First-principles data

| formula | space group | functional | effective mass of electrons [mₑ] |
|---|---|---|---|
| PbSbAsO6 | P-31c | DFT (LDA) | 0.37 |